Formula  Symmetry  System  Theory  Remark  Result
Ca₃Ti₂O₇  No. 36  Ca self-interstitial  HSE06  further charges may be stable  transition level above valence band (+2/+1) 4.05 eV; transition level below conduction band (+2/+1) 0.01 eV
hexagonal La₂O₃  No. 164  O-site C, site 1a at 0 0 0  DD-RSH-CAM  further charges may be stable  transition level above valence band (-1/-2) 4.46 eV; transition level below conduction band (-1/-2) 1.86 eV
Tm4O4(BO3)Cl  P21/c  O on Cl's site  HSE06  further charges may be stable; 4f levels left out  transition level above valence band (+2/+1) 0.44 eV; transition level below conduction band (+2/+1) 6.10 eV; transition level above valence band (+1/-1) 1.85 eV; transition level below conduction band (+1/-1) 4.68 eV
monoclinic ZrO₂  -  complex formed by Zr-site Hf and Zr-site La  r2SCAN  the host may rearrange around Hf_Zr–La_Zr(+1)  transition level above valence band (+1/0) -0.14 eV